Calculated properties

| formula | method | electron barrier from GaAs into AlP0.8125As0.1875 [eV] | hole barrier from GaAs into AlP0.8125As0.1875 [eV] | calculated Eg(GaAs) [eV] | calculated Eg(AlAs0.1875P0.8125) [eV] |
|---|---|---|---|---|---|
| interface of gallium arsenide with AlP0.8125As0.1875 grown on GaAs(001) | HSE06 + spin-orbit coupling | -0.287 | 0.837 | 1.304 | 1.854 |